formula	symmetry	case	theory	remark	result
an adatom of Sc on free-standing monolayer 2H-WS2	-	-	HSE	such values missed their lab check	charge-state transition level (0/-1) referenced to the VBM 2.61 eV; charge-state transition level (0/-1) under the CBM -0.25 eV; vacuum-referenced (0/-1) charge transition level -3.50 eV
2H-molybdenum(IV) selenide	P6_3/mmc	Ge replacing Mo (GeMo)	r2SCAN+rVV10 with HSE06 band edges	a charge may not be stable	charge-state transition level (+1/0) referenced to the VBM 0.03 eV; charge-state transition level (+1/0) under the CBM 1.37 eV
α-germanium(II) telluride	R3m	Sc replacing Ge (ScGe)	DD-RSH-CAM + a hydrogenic model with r2SCAN's band mass	spin-orbit coupling matters here, and is left out; less sure for a partly filled d or f shell; this method missed its lab check	charge-state transition level (+1/0) referenced to the VBM 0.55 eV; charge-state transition level (+1/0) under the CBM 0.00 eV
hexagonal lanthanum sesquioxide	-	N–vacancy defect pair (NO–VO), lowest-energy structure taken separately for each charge	r²SCAN	not checked against measurements	charge-state transition level (0/-1) referenced to the VBM 3.67 eV; pressure coefficient of ε(0/-1) − EV 22 meV/GPa; pressure dependence of the (0/-1) level depth below EC, d(EC − ET)/dP -20 meV/GPa
α-aluminum(III) oxide	R-3c	Mg–vacancy defect pair (MgAl–VO), lowest-energy structure taken separately for each charge	DD-r2SCAN	not checked against measurements	charge-state transition level (0/-1) referenced to the VBM 5.86 eV; pressure coefficient of ε(0/-1) − EV -2 meV/GPa; pressure dependence of the (0/-1) level depth below EC, d(EC − ET)/dP 53 meV/GPa
substitutional defect Se_In in an unsupported InSe sheet one monolayer thick	-	-	HSE	such values missed their lab check	charge-state transition level (-1/-2) referenced to the VBM 2.80 eV; charge-state transition level (-1/-2) under the CBM -0.53 eV; vacuum-referenced (-1/-2) charge transition level -3.63 eV
rhombohedral diantimony tritelluride	R-3m	interstitial C atom (C_i)	DD-RSH-CAM + a hydrogenic model with r2SCAN's band mass	an unsure finite-size correction; a lower state may be missing; spin-orbit coupling matters here, and is left out; this method missed its lab check	charge-state transition level (0/-1) referenced to the VBM 0.00 eV; charge-state transition level (0/-1) under the CBM 0.28 eV; charge-state transition level (-1/-2) referenced to the VBM 0.00 eV; charge-state transition level (-1/-2) under the CBM 0.28 eV
alpha-quartz silicon(IV) oxide	-	S–vacancy defect pair (SO–VO), net spin moment: 1 μB for charge +1, 0 μB for charge 0, metastable defect configuration for charge 0	r²SCAN	one charge is never the lowest (negative U); this method missed its lab check	charge-state transition level (+1/0) referenced to the VBM 4.04 eV; charge-state transition level (+1/0) under the CBM 2.57 eV